DFT results

VW$_{2}$Si$_{6}$ (vanadium tungsten silicide) (C222, No. 21), (0 0 1) surface, 19.3 Å thick film
functional: LDA (VWN)
density of states within about 0.2 eV of the Fermi level: 0.415 states/eV per atom

intermetallic AgAl$_{3}$ (P4/nmm, No. 129), (1 0 0) surface, 10.1 Å thick film
functional: r2SCAN
surface energy: 1.00 J/m²

In$_{4}$GaAl$_{3}$P$_{8}$ (indium gallium aluminum phosphide) (Cm, No. 8), Ge at the Al position (site 2 of 2), 1-in-6 replacement
functional: r2SCAN
substitution energy: 2.36 eV

Ca2MgCo2 (C2/m)
functional: r2SCAN
remark: doubtful: it relaxed to a cell whose proportions differ from the given one's by over 8%
volume: 21.8 Å³ per atom

PbSe$_{2}$ (lead selenide) (I4/mcm, No. 140), vanadium at the Pb position, x_V = 12.5%
functional: r2SCAN
lattice constant a: 6.400 Å
lattice constant c: 7.711 Å
mean distance from the doped site to its 8 nearest neighbours: 2.857 Å
change in volume per atom: -3.519 %

Mo$_{3}$Al$_{2}$C (molybdenum aluminum carbide) (P4$_{1}$32, No. 213), Ag at the Mo position, 1-in-12 replacement
functional: WC
remark: doubtful: it includes the strain energy of another functional's geometry
substitution energy: 1.80 eV

Ca$_{2}$VO$_{3}$ (calcium vanadium oxide) (C2/m, No. 12)
functional: DD-RSH-CAM
computed widest gap near the Fermi level: 3.850 eV
computed gap between filled and empty levels: 3.850 eV
largest spin moment on one atom: 2.449 μB

Sc3ZrGe2C2 (P3m1), Hf substituting for Zr, 1 in 4
functional: r2SCAN
substitution energy: -0.06 eV